Calculated properties

r²SCAN ΔSCF on r²SCAN+rVV10 geometries predicts that a C atom (bonded to 3 H and O) of intact adsorbed SiMe3(OMe) on monoclinic HfO₂(1̄11) fluorinated to 18.3 F atoms/nm² (surface coverage 0.76 nm⁻²) (remark: its lab check passed, but had no case like this; the surface is metastable, as it has a lower form; a bond of the surface opens) has an EB(C 1s) (adsorbate-free surface E_vac = 0, calibrated to one experimental line) of 293.46 eV.
HSE06 ΔSCF on r²SCAN+rVV10 geometries predicts that a C atom (in C5H7O2; bonded to O and 2 C; one of 2 alike) of reacted acetylacetone (enol) (split into C5H7O2 (on In) and H (on O)) on fluorinated (111)-oriented bixbyite In₂O₃ surface with 3.4 μ-F per nm² (surface coverage 0.56 nm⁻²) (remark: its lab check passed, but had no case like this; other products may be lower) has an EB(C 1s) (adsorbate-free surface E_vac = 0, calibrated to one experimental line) of 292.51 eV.
r²SCAN ΔSCF on r²SCAN+rVV10 geometries predicts that a C atom (in C12H33HfN4, which has no bond to the surface; bonded to 3 H and N; C-N 1.46 Å) of reacted Hf(NEtMe)4 (turned into C12H33HfN4 (with H from the slab, with no bond to the surface)) on Ru(0001) slab with H adatoms in threefold fcc sites at full monolayer coverage (surface coverage 0.63 nm⁻²) (remark: its lab check passed, but had no case like this; other products may be lower; the hole is probably overscreened in this small cell) has a C 1s binding energy (referenced to the Fermi level, calibrated to one measured line) of 285.86 eV.
r²SCAN ΔSCF on r²SCAN+rVV10 geometries predicts that a C atom (in a molecule with no bond to the surface; bonded to H, 2 C and Co; one of 5 alike) of intact adsorbed CoCp(CO)2 on hydroxylated (0001) surface of α-Al₂O₃ with a bridging OH density of 15.3 nm⁻² (surface coverage 0.73 nm⁻²) (remark: its lab check passed, but had no case like this) has an EB(C 1s) (adsorbate-free surface E_vac = 0, calibrated to one experimental line) of 290.01 eV.
PBEsol ΔSCF on r²SCAN+rVV10 geometries predicts that a C atom (bonded to 2 C and F, and to Zr of the surface) of intact adsorbed hexafluorobutadiene on hydroxylated monoclinic ZrO2(-111), with 4.5 bridging OH per nm² (coverage 0.75 per nm²) (remark: its lab check passed, but had no case like this) has an EB(C 1s) (adsorbate-free surface E_vac = 0, calibrated to one experimental line) of 290.57 eV.
r²SCAN ΔSCF on r²SCAN+rVV10 geometries predicts that a C atom (in C2H5Zn; bonded to 3 H and C) of reacted ZnEt2 (split into C2H5Zn (on N) and C2H5 (on Si)) on beta-Si₃N₄ (101̄0) (clean surface) (surface coverage 0.76 nm⁻²) (remark: its lab check passed, but had no case like this; other products may be lower) has an EB(C 1s) (adsorbate-free surface E_vac = 0, calibrated to one experimental line) of 289.88 eV.
PBEsol ΔSCF on r²SCAN+rVV10 geometries predicts that a C atom (bonded to 3 H and Al; C-Al 2.00 Å; one of 2 alike) of intact adsorbed AlMe3 on AlN(101̄0) with one NH₂ on each surface Al atom and one H on each surface N atom (surface coverage 1.08 nm⁻²) (remark: its lab check passed, but had no case like this) has an EB(C 1s) (adsorbate-free surface E_vac = 0, calibrated to one experimental line) of 287.27 eV.
HSE06 ΔSCF on r²SCAN+rVV10 geometries predicts that a C atom (in C3H8O2V; bonded to H, O and 2 C) of the adsorbed product of the step O-VO(OiPr)2* → O-VHO(OiPr)* + Me2C=O (earlier: VO(OiPr)3 binds at O-H and loses OiPr as iPrOH) on OH-terminated α-cristobalite SiO₂(101) bearing 4.9 single Si–OH groups per square nanometer (surface coverage 0.61 nm⁻²) (remark: its lab check passed, but had no case like this; the product may have lower forms) has an EB(C 1s) (adsorbate-free surface E_vac = 0, calibrated to one experimental line) of 292.25 eV.